monoclinic HfO2 in P21/c, C on O's site next to S on O's site / r2SCAN (remark: C_O–S_O(+6) may not be converged; the host may rearrange around C_O(+6); C_O(+6) may not be converged; a level of C_O–S_O may be missing) / E_bind (positive if bound) for C_O⁶⁺ + S_O⁰ -> (C_O-S_O)⁶⁺: 1.64 eV